Computed values

[PET-OMAD-S (machine-learned potential)] HfPdSi2 (space group Pmc21): bulk modulus B = 141 GPa
[DFT (LDA)] Zn3Mo2O9 (space group P21/m), Ga substituting for Mo (site 2 of 2), 1 in 4 (remark: doubtful: the moment doesn't fit the electron count, so bands are partly filled on this k-mesh): net spin magnetisation per cell = 2.851 μB, largest local magnetic moment (spin contribution) = 0.557 μB
[DFT-PBEsol] AlOsMoLi (space group F-43m), (1 1 0) facet, 4.3 Å thick film: E_surf = 2.34 J/m2
[rVV10] GaIn2Se2S (space group P3m1), point defect v_Se⁰ (site 3 of 4), 36-atom supercell: average displacement of first-nearest-neighbor atoms away from the defect site = 0.070 angstrom, largest displacement magnitude among host-lattice atoms = 0.981 angstrom
[GFN1-xTB (tight binding)] Ge2Si5C (space group Cm), point defect B_Si (site 4 of 5), 1 out of 30: DOS near EF (about ±0.4 eV) = 0.155 states/eV per atom
[DFT-r2SCAN] CuPbF4 (space group C2/m), (0 1 0) facet, 11.5 Å thick film: largest local magnetic moment (spin contribution) = 0.732 μB
[DFT-r2SCAN] CuRh3Ti2 (space group P-3m1), point defect v_Rh⁰ (next to 3 Cu, 6 Rh and 5 Ti), relative to the pure elements, supercell of 36 atoms: E_f = 2.11 eV
[HLE16] CrAlF6 (space group R-3), (11-20) surface, 12.4 Å film: net magnetization = 0.38 μ_B/atom